Formula  Space group  Method  Result
tetragonal intermetallic Mo2Ru3Ga  P4/mmm, tetragonal  r²SCAN  4d-projected local density of states at the Fermi level per eV per molybdenum atom 0.92; 4d-projected local density of states at the Fermi level per eV per ruthenium atom 0.85; 4s-projected local density of states at the Fermi level per eV per gallium atom 0.034; 4p-projected local density of states at the Fermi level per eV per gallium atom 0.17
orthorhombic intermetallic YMg2Ni  Cmcm, orthorhombic  r²SCAN  4d-projected local density of states at the Fermi level per eV per yttrium atom 0.97; 3d-projected local density of states at the Fermi level per eV per nickel atom 0.39
tetragonal calcium lanthanum oxide (CaLa2O2)  I4/mmm, tetragonal  r2SCAN+rVV10  3d-projected local density of states at the Fermi level per eV per calcium atom 0.76; 5d-projected local density of states at the Fermi level per eV per lanthanum atom 0.40; 4f-projected local density of states at the Fermi level per eV per lanthanum atom 0.065; 2p-projected local density of states at the Fermi level per eV per oxygen atom 0.034
LaPd4In2Sn  R-3m  r²SCAN  5d-projected local density of states at the Fermi level per eV per lanthanum atom 1.04; 4f-projected local density of states at the Fermi level per eV per lanthanum atom 0.078; 4d-projected local density of states at the Fermi level per eV per palladium atom 0.23; 5s-projected local density of states at the Fermi level per eV per indium atom 0.080; 5p-projected local density of states at the Fermi level per eV per indium atom 0.40; 5s-projected local density of states at the Fermi level per eV per tin atom 0.10
orthorhombic hafnium cobalt phosphide (Hf3Co6P5)  Pmmn, orthorhombic  r²SCAN  5d-projected local density of states at the Fermi level per eV per hafnium atom 0.44; 3d-projected local density of states at the Fermi level per eV per cobalt atom 0.65; 3p-projected local density of states at the Fermi level per eV per phosphorus atom 0.16
ZrCuP  P-6m2  r²SCAN  4d-projected local density of states at the Fermi level per eV per zirconium atom 0.25; 3d-projected local density of states at the Fermi level per eV per copper atom 0.037; 3p-projected local density of states at the Fermi level per eV per phosphorus atom 0.023
La2Rh4PdGe3  P-4m2  r²SCAN  5d-projected local density of states at the Fermi level per eV per lanthanum atom 0.45; 4f-projected local density of states at the Fermi level per eV per lanthanum atom 0.070; 4d-projected local density of states at the Fermi level per eV per rhodium atom 0.39; 4d-projected local density of states at the Fermi level per eV per palladium atom 0.38; 4s-projected local density of states at the Fermi level per eV per germanium atom 0.051; 4p-projected local density of states at the Fermi level per eV per germanium atom 0.32
orthorhombic intermetallic CaYPtZn  Amm2, orthorhombic  r²SCAN  3d-projected local density of states at the Fermi level per eV per calcium atom 0.49; 4d-projected local density of states at the Fermi level per eV per yttrium atom 0.91; 5d-projected local density of states at the Fermi level per eV per platinum atom 0.097; 3d-projected local density of states at the Fermi level per eV per zinc atom 0.008